{"formula": "rutile TiO2/SiO2 (100) superlattice", "case": "2 and 2 cation planes in turn, stress-free, space group Pmn21", "xc": "r2SCAN+rVV10", "remark": "not checked against measurements", "O character of the VBM": 0.99, "relative contribution of Ti orbitals to the CB edge": 0.87, "relative contribution of O orbitals to the CB edge": 0.11}